{"formula": "clean (0001) surface of ruthenium", "case": "reaction [C4H11O3P]* + Ru(tmm)(CO)3 → [C4H11O3P]Ru(tmm)(CO)2* + CO (Ru(tmm)(CO)3 = tricarbonyl(trimethylenemethane)ruthenium) at a full inhibitor layer of butylphosphonic acid (bound by BuPO3H2 → PC4H10O3* + ½ H2; 5.7 per nm²), less one molecule per cell,, supercell area 1.57 nm², p_gas = 10 Pa", "xc": "transition-state theory on r²SCAN+rVV10", "remark": "not checked against measurements; from a constrained structure, not a true saddle; the final products' energy is unknown; the reference layer relaxed to a lower form; with estimated vibrations", "log10 of the net rate per site in s⁻¹ at 150 °C, for this reaction in the absence of competing ones": -46.6, "log10 of the net rate per site in s⁻¹ at 250 °C, for this reaction in the absence of competing ones": -37.9, "log10 of the net rate per site in s⁻¹ at 350 °C, for this reaction in the absence of competing ones": -32.0}
{"formula": "bare m-HfO2(-111) with adsorbed BH3", "case": "0.76 intact molecules per nm²", "xc": "r²SCAN+rVV10", "deformation energy of the surface [eV]": 0.41, "energy cost of distorting the adsorbate from its free geometry to its adsorbed geometry [eV]": 1.35, "interaction energy of the deformed adsorbate and surface [eV]": -4.16, "adsorption energy contribution from nonlocal vdW correlation [eV]": -0.18, "ΔE_ZPE on adsorption [eV]": 0.17, "highest-frequency harmonic mode of the adsorbate [cm-1]": 2559}
{"formula": "surface reaction BCl3_ads → BCl2_ads + Cl_ads on single-crystal W(110)", "xc": "r²SCAN+rVV10//rev-vdW-DF2", "remark": "not checked against measurements", "ΔE_rxn (species adsorbed separately) [eV]": -1.05}
{"formula": "the gas-phase dissociation V(iPr)Cl3⁻ → VCl3 + iPr⁻", "xc": "ωB97M-V//ωB97X-D3(BJ)", "remark": "not checked against measurements", "dissociation energy at 0 K [eV]": 5.21}